DFT results

* amorphous InGaZnO4, O atom (bonded to 3 In and 1 Zn at 2.02 to 2.34 Å), defect-free, quenched sample 5: r2SCAN with semicore states (remark: such values missed their lab check; a learned potential made the glass) quadrupole coupling C_Q of ¹⁷O 2.12 MHz